Calculated properties

Q: What does GGA-PBE give for PbSi5N8 in Pm?
A: The computed band gap is 1.8 eV.

Q: What does PET-MAD-S 1.6 (machine-learned potential) give for SiGe in P3m1?
A: The shear modulus (Hill average) is 47.70 GPa, the Young's modulus (Hill average) is 118.8 GPa, the elastic constant C11 is 146.4 GPa, the elastic constant C12 is 50.26 GPa, the elastic constant C13 is 35.14 GPa and the elastic constant C33 is 164.2 GPa.

Q: What does PET-OMAD-S (machine-learned potential) give for InB2N3 in Cmc2_1 ((100) biaxial strain, ε = +1.5%)?
A: The lowest optical phonon at the zone centre (negative if imaginary) is -118.4 cm⁻¹.

Task: estimate the GGA-PBE result for 3C-SiC in F-43m (at 5 GPa).
Answer: mean electronic relative permittivity 6.894, long-wavelength refractive index (mean over directions) 2.626 and birefringence (extraordinary less ordinary index) 0.000
When SiC (3C, F-43m) at ambient pressure is measured, the electronic permittivity is 6.52 (index squared extrapolated to zero photon energy, refractive index extrapolation). When SiC (zincblende, F-43m) at ambient pressure is measured, the refractive index is 2.6. When SiC (α (4H or 6H)) at ambient pressure is measured, the size of the birefringence is 0.043 (single crystal, at 589 nm).